formula & space group & method & remark & result \\
\hline
Ca3 Dy1 S4 & Pmmm & r²SCAN & 4f moments left out & net magnetization 0.00 Bohr magnetons per atom \\
C1 Ru1 Sn2 Ta3 & Fd$\bar{3}$m & GGA-PBEsol & - & rigidity modulus 121 GPa; E 306 GPa \\